clean Ge(001)-(2×1) with a top layer of Si, reaction SiH4(g) → SiH3* + H* (dissociative adsorption) at the two atoms of one dimer (bare Si and bare Si), periodic surface cell, 2.56 nm²
functional: transition-state theory on r2SCAN+rVV10
remark: this method missed its lab check on barriers
log10 of the rate of crossing the barrier in s⁻¹ (from the gas at 1 Torr, per free site, 300 °C): 4.0
log10 of the rate of crossing the barrier in s⁻¹ (from the gas at 1 Torr, per free site, 400 °C): 3.8
log10 of the rate of crossing the barrier in s⁻¹ (from the gas at 1 Torr, per free site, 500 °C): 3.7
log10 of the rate constant of crossing the barrier in s⁻¹ (from the adsorbed state, 300 °C): 10.4
log10 of the rate constant of crossing the barrier in s⁻¹ (from the adsorbed state, 400 °C): 10.7
log10 of the rate constant of crossing the barrier in s⁻¹ (from the adsorbed state, 500 °C): 10.8